Crystal	System	Theory	Remark	R(Al-N) in the transition-state geometry, new bond [Å]	R(Cl-In) in the transition-state geometry, new bond [Å]	TS bond length of the Al–Cl bond that is cleaved [Å]	Lower bound on the imaginary frequency of the transition state [1/cm]
clean InN(10-10)	reaction AlCl3(g) → AlCl2* + Cl* (dissociative adsorption; AlCl2 goes to the N atom and Cl to the In atom) at two bonded surface atoms (bare In and bare N), 1.61 nm² cell	r2SCAN+rVV10	the saddle may be that of another motion	1.77	2.54	3.61	38